Q: What does r2SCAN give for monoclinic Ti5Pt2Cu3In3Sn2 [#8]?
A: The volume per atom is 18.8 Å³ per atom.

Q: What does r2SCAN give for triclinic Gd8V7O24 [#2] (remark: the magnetic order is undecided)?
A: The magnetisation μ0M is 1.21 T and the E(lowest non-FM order) − E(FM) is -16 meV per magnetic atom.

Q: What does r2SCAN+rVV10 give for monoclinic RbGaC9Te2 [#12]?
A: The ρ_calc is 3.66 g cm⁻³, the energy above the convex hull of competing phases is 47 meV per atom, the cohesive energy per atom is 6.23 eV/atom and the electronic DOS g(EF) is 0.02 per eV per atom.

Task: estimate the r2SCAN+U ΔSCF, scaled to measurement result for triclinic KBa3Ga5Se10Cl2 [#1].
Answer: predicted lowest Ce³⁺ 4f → 5d excitation energy 3.06 eV

Task: estimate the a fit to the RPA's screening (on r2SCAN's bands) result for monoclinic Cu6P2Se5S3 [#6].
Answer: range-separation parameter 1.27 Å⁻¹

Q: What does PBEsol give for the monoclinic HfB2O5 (1 1 -1) surface [#14]?
A: The ionisation energy is 6.94 eV.

Task: estimate the r2SCAN+rVV10 result for cubic Lu2CdSe4 [#227].
Answer: E_f -1.71 eV/atom

Task: estimate the r2SCAN result for triclinic CsPt8Si8 [#2].
Answer: E_f -0.64 eV/atom

Q: What does r2SCAN+rVV10 give for Cu6Te3S [P222]?
A: The ρ_calc is 7.18 g cm⁻³, the cohesive energy per atom is 3.58 eV/atom and the electronic DOS g(EF) is 0.368 per eV per atom.

Task: estimate the r2SCAN+U+rVV10 result for triclinic Ni(NO3)2 [#2].
Answer: shear modulus of elasticity 18 GPa and Young's modulus E 41 GPa

Task: estimate the r2SCAN result for tetragonal Mo13Sb2 [#139].
Answer: net magnetic moment μ 0.00 μB/atom

Q: What does DD-r2SCANH with spin-orbit coupling give for trigonal Ba2MgH6 [#164]?
A: The computed band gap is 4.78 eV.